Calculated properties

With ωB97X-D3(BJ), we obtain for the gas-phase ligand exchange Ru(EtCp)(dmpd) + AlCl3 → Ru(dmpd)Cl + Al(EtCp)Cl2 (dmpd: 2,4-dimethylpentadienyl) a ΔS_rxn at 298 K and 1 bar of 35.8 J/(mol K) and a ΔZPE of reaction of -1.6 kJ mol⁻¹. Calculations on a Ga atom (with a share of the trapped electrons; neighbours O at 1.81, 1.98 and 2.02 Å; nearest metal Ga at 2.32 Å; 2.51 Å from the defect) at an O vacancy holding one H (charge -1; as H on metal; the missing O was bonded to 3 Ga; nearest metals Ga at 1.8 Å, Ga at 1.8 Å, Ga at 2.5 Å, Ga at 3.4 Å and Ga at 3.7 Å) in amorphous Ga-Zn mixed oxide with a molar Ga-to-Zn ratio of 5:1 with HSE06 ΔSCF on r2SCAN geometries (remark: not checked against measurements; a learned potential made the glass; metals trap two of the electrons; without the cell's charged background, about 0.2 eV higher per unit of positive charge) yield a Ga 2p BE shift vs. mean Ga BE of the defect-free film of -0.68 eV. Calculations on Sr-doped, O-deficient tetragonal Hf0.5Zr0.5O2 (P42/nmc) with Sr on 6.25% of cation sites and compensating vacancies on 3.12% of O sites (epitaxially strained to the (001) plane of the polar phase at -2% biaxial strain, in its own lowest-energy orientation, single Hf15Zr15Sr2O62 SQS) with HSE06 on r2SCAN+rVV10 geometries (remark: the same calculation in r2SCAN+rVV10 missed its lab check; the tetragonal cell is distorted, and is tetragonal only on average) yield an energy above the polar Pca2_1 film of -24.6 meV per formula unit. With r2SCAN+rVV10, we obtain for the etch step *In + *AsH2 + HBr(g) → *In-Br + AsH3(g) (HBr turning AsH2 into AsH3; once the site has reacted with 2 HBr) on bare (110) surface of InAs (lateral cell size: 1.57 nm²) (remark: the saddle covers only a later part of the step; charges from the smooth valence density) a q_Bader(reacting As) at the TS of 0.15 e, a q_Bader(reacting Br) at the TS of -0.17 e and a q_Bader(reacting H) at the TS of 0.18 e. With LDA on r2SCAN+rVV10 geometries, we obtain for a t-ZrO2 (001) slab in vacuum (P42/nmc, 6 cation layers) (Miller indices referred to a 3.6 × 3.6 × 5.2 Å cell, 1 HF adsorbed per 26 Å² surface cell on each side) (remark: not checked against measurements; the film left that phase as it relaxed, and what it became depends on the search; the bare film is only metastable) a binding energy per adsorbed HF relative to the pristine film (negative for favorable binding) of -2.676 eV. With r2SCAN+rVV10 on rev-vdW-DF2 geometries, we obtain for an ordered monolayer of the thiol C6H5F9S (R-SH → RS* + ½ H2, R = 1H,1H,2H,2H-perfluorohexyl) on bare Pt(111) surface (remark: not checked against measurements; a small difference, which magnifies errors) a reaction energy per additional molecule as coverage goes from 2.50 to 3.00 nm⁻² (negative if favourable) of -2.1 eV and a reaction energy per additional molecule as coverage goes from 3.00 to 3.75 nm⁻² (negative if favourable) of -2.2 eV. With DFT-r2SCAN, we obtain for Cu substituting for Co at the coincidence interface of B20 CoSi(001) with Ta-terminated WC-type TaN(0001) (preferred site, area per solute 1.54 nm², surface cell ratio 8:21, relative rotation 0°, residual TaN strain -0.5% / -1.5%) (remark: an idealized interface, with no sites tried inside the TaN; r2SCAN probably overstates its magnetism; the host has moments that may be an artifact; the interface was relaxed in a higher electronic state) a r_min(Cu–Si) measured from the solute of 2.41 Å, a r_min(Cu–Co) measured from the solute of 2.52 Å, a r_min(Cu–Ta) measured from the solute of 2.96 Å, an atoms-in-molecules (AIM) charge of the Cu solute atom of -0.05 e and a Voronoi volume VV of solute Cu of 13.0 Å3. Calculations on the nonpolar orthorhombic Pbcn polymorph of HfO2 at cation fractions of 6.25% Sr and 12.5% Ta (cell and ions relaxed to zero stress, single Hf26Ta4Sr2O64 SQS cell) with HSE06 on r2SCAN+rVV10 geometries (remark: not checked against measurements) yield a shift of the highest occupied level from its position in the polar Pca2_1 phase, using anion alignment of -0.18 eV and a conduction-band-minimum shift from the polar Pca21 phase's value, anion-aligned of -0.08 eV. With HSE06-D3(BJ)//r2SCAN+rVV10, we obtain for the etch step (*Ge)(*Si)(*SiH)GeH + H2O(g) → (*Si)(*SiH)GeH(OH) + *GeH (H2O breaking the Ge-Ge back bond) on dimerized Si0.5Ge0.5(100)-(2×1) with all dimer atoms singly capped by hydrogen (at the reacting Ge, whose initial neighbours H, Si, Si and Ge sit at 1.54, 2.40, 2.46 and 2.44 Å, with cleavage of the 2.44 Å bond, lateral cell area 1.22 nm²) (remark: r2SCAN+rVV10 missed its lab check on barriers; one random arrangement of the alloy) an activation energy from the adsorbed state of 1.90 eV, an ETS (relative to separated reactants) of 1.67 eV, a reverse activation energy of 0.71 eV and an overall energy barrier (largest rise from any state to a later one) of 1.90 eV. With DFT-r2SCAN, we obtain for cleavage through a sheet of Nb on Ru sites in the (0001) plane of hexagonal Ru (ruthenium) (P63/mmc) (Γ_Nb = 3.95 nm⁻² (1 per 4 primitive 2D cells), cell charge q = 0, cleaved between atomic planes spaced by 2.13 Å) (remark: not checked against measurements) a relaxed cleavage energy (sum over both faces) of 5.61 J m⁻². With DFT-r2SCAN, we obtain for C on Si's site next to P on Si's site in 4H-SiC (P63mc) (on the quasi-cubic site of Si and the quasi-cubic site of Si, net spin 1 μB at charge 0 and 0 μB at charge -1) (remark: one charge is never the lowest (negative U)) a configuration-coordinate difference ΔQ between the q = 0 and q = -1 equilibrium geometries of 1.23 amu^½ Å and a maximum atomic displacement between charge states 0 and -1 of 0.30 Å. With DFT-PBEsol, we obtain for Co at a Ni site of the [1-10] Σ9 (221) symmetric tilt grain boundary in NiAl with the CsCl structure (area per solute atom of 0.74 nm²) (remark: not checked against measurements) a segregation energy at the most stable site, relative to a substitutional site in bulk NiAl (negative = favorable segregation) of 0.07 eV. Calculations on gaseous WOCl4(py) (name: tetrachlorooxo(pyridine)tungsten) with B2GP-PLYP-D3(BJ)//ωB97X-D3(BJ) (remark: not checked against measurements) yield a vertical IE of 10.30 eV, an adiabatic ionization energy of 9.32 eV, a VEA of 2.77 eV, an adiabatic electron affinity of 3.05 eV and an anion vertical detachment energy of 3.21 eV. Calculations on the aqueous cleavage of the Si-Si bond of Si(OH)F-Si on an edge of a ten-atom cage cut from silicon and capped with H, as on a (100) face (a cluster model of silicon) by acid hydrolysis with H3O⁺ (3 further explicit waters, etchant at 1 mol/L, associative path) with PBE0-D3(BJ)/SMD//B3LYP-D4 (remark: this method missed its lab check; probably too high, as the hydronium must stay beside the bond) yield a G(product complex) − G(separated reactants) at 25 °C of -33.5 kJ mol⁻¹. With DFT-r2SCAN, we obtain for the 12 O atoms (those within 4 Å of the defect) at an O vacancy (charge +2; the missing O was bonded to 1 In and 3 Zn; nearest metals Zn at 2.0 Å, Zn at 2.0 Å, In at 2.4 Å, Zn at 2.5 Å and Zn at 2.9 Å) in amorphous indium gallium zinc oxide with an atomic ratio of In:Ga:Zn = 1:3:6 (remark: not checked against measurements; a learned potential made the glass; without the cell's charged background, about 0.2 eV higher per unit of positive charge) an average initial-state O 1s BE shift vs. the same atoms in the defect-free cell of 0.23 eV. Calculations on an O atom (bonded to 3 In and 1 Zn; 3.47 Å from the defect) at interstitial H (charge -1; as a hydroxyl; nearest metals Zn at 2.6 Å, In at 2.8 Å, Ga at 2.8 Å, In at 2.8 Å and Zn at 2.9 Å) in amorphous In-Ga-Zn oxide (In:Ga:Zn = 3:1:2) with DFT-r2SCAN (remark: not checked against measurements; a learned potential made the glass; it may ionize in a larger cell; metals trap two of the electrons, and in HSE06 such forms are almost never as stable as charge +1; without the cell's charged background, about 0.2 eV higher per unit of positive charge; with the core hole its sign may differ) yield an initial-state O 1s core-level shift (CLS) from the mean O binding energy in the defect-free film of -0.49 eV and an initial-state ΔBE(O 1s) vs. the same atom without the defect of -0.32 eV. Calculations on substitutional zinc on the boron site in c-boron nitride (charge state +1, S = 1, approximately C_3v symmetry) with r2SCAN on HSE06 geometries yield a spin population summed over all B atoms of -0.03 electrons, a spin population summed over all N atoms of 1.89 electrons and a spin population summed over all Zn atoms of 0.14 electrons. Calculations on the EI channel yielding a rearranged dimethylacetamidinate ion Me-amd⁺ and neutral Pd(OH) from gas-phase Pd(OH)(Me-amd), with 2 electrons outgoing (Me-amd: N,N'-dimethylacetamidinato) with r2SCAN-D4//ωB97X-D3(BJ) (remark: not checked against measurements) yield a thermochemical threshold Eth(0 K) of 11.22 eV. With rev-vdW-DF2, we obtain for Mg diffusion along the coincidence interface of Cu(111) with two sheets of graphene (matched at 12:13 surface cells, rotated by 16.1°, graphene strained by -1.5% and -1.5%) (remark: the same calculation in r2SCAN missed its lab check; an idealized interface) a segregation energy referenced to the solute's lowest-energy site in bulk Cu (negative values favor segregation) of -0.47 eV. Calculations on one He atom in glassy MgSiO3 (lowest-energy site in one cell, centered 2.52 Å from the nearest atom of the pristine glass, shortest contact He–Mg 2.49 Å) with PBE0-D3(BJ) on r2SCAN+rVV10 geometries (remark: not checked against measurements; a learned potential made the glass; bonds of the glass change) yield a solution energy E_sol (gas-phase reference, negative = bound) of -0.04 eV. Calculations on titanium diffusion via vacancies in cubic RhAl (rhodium aluminide) (Pm-3m) (Rh-site substitutional–vacancy pair, vacancy also on the Rh site) with RPBE on r2SCAN geometries (remark: not checked against measurements) yield a solute–vacancy binding energy (positive = attractive) of 0.15 eV. With BEEF-vdW on rev-vdW-DF2 geometries, we obtain for an ordered monolayer of the phosphonic acid C10H6F17O3P (R-PO(OH)2 → RPO3H* + ½ H2, R = 1H,1H,2H,2H-perfluorodecyl) on bare Cu(110) (3.72 molecules per nm², 2 per cell) (remark: not checked against measurements; a thicker slab binds a little more weakly) a reaction energy per molecule relative to the uncoated surface and gas-phase molecules (negative = favorable) of -2.41 eV. Calculations on a C atom (in C12H31MoN4; bonded to 3 H and N; C-N 1.46 Å; one of 2 alike) of reacted Mo(NtBu)2(NMe2)2 (turned into C12H31MoN4 (with H from the slab, on O)) on OH- and H-passivated Si(100)-2×1 (one of each per dimer, OH lining one side of the row and H the other) (at a coverage of 0.42/nm²) with PBEsol ΔSCF on r2SCAN+rVV10 geometries (remark: its lab check passed, but had no case like this; the surface is metastable, as it has a lower form; other products may be lower) yield a C 1s BE (vs. E_vac of the adsorbate-free surface, one-point calibration to experiment) of 289.50 eV. With r2SCAN+rVV10, we obtain for polar orthorhombic (Pca21) Hf0.5Zr0.5O2 with Y on 12.5% of the cation sites and compensating vacancies on 3.12% of the O sites (epitaxially strained to the (111) plane of the polar phase at -2% biaxial strain, in its own lowest-energy orientation, single Hf14Zr14Y4O62 SQS) a V per cation of 33.61 Å3 and an in-plane film stress, averaged over the two in-plane directions (tensile > 0) of -6.0 GPa.